First-principles data

compound & space group & case & method & remark & result \\
\hline
monoclinic In$_3$Ga$_2$AlSb$_6$ & Cm & -1.5% biaxial strain in the (001) plane & PBEsol & - & energy relative to the unstrained structure 4.602 meV/atom; mean in-plane normal stress in the tension-positive convention -1.563 GPa \\
MnFe2Ni9 & P-3m1 & -3% biaxial strain in the (0001) plane & MEAM (force field) & - & cell volume per atom 10.8 Å³/atom \\
hexagonal In$_2$ZrN$_2$S$_2$ & P-6m2 & - & PET-OMAD-S (machine-learned potential) & - & E$_{form}$ -0.47 eV atom⁻¹ \\
hexagonal WMoO$_4$ & P-6m2 & +2% biaxial strain in the (0001) plane & PBE+D3(BJ) & doubtful: the gap is so narrow that the bands may be crossed or inverted & theoretical band gap E$_g$ 0.04 eV \\
TiVMoN3 & P3m1 & at 4.5 GPa & PBEsol & - & density of states N(E) averaged over approximately E$_F$ ± 0.2 eV 0.513 states/eV per atom \\
trigonal Cd$_2$ZnTe$_3$ & P3m1 & - & MACE-MPA-0 (machine-learned potential) & - & cell volume per atom 34.4 Å³/atom \\
trigonal NaAgCl$_2$ & P3m1 & - & r2SCAN & - & cell length a 3.959 Å; c lattice constant 19.09 Å; crystallographic density D$_x$ 3.878 g/cm³; average nearest-neighbor distance 2.783 Å \\
cubic NaLiSiH$_6$ & F-43m & +1% uniaxial strain along [111] & r2SCAN & - & energy relative to the unstrained structure -0.047 meV/atom; σ (uniaxial, tension positive) 0.593 GPa \\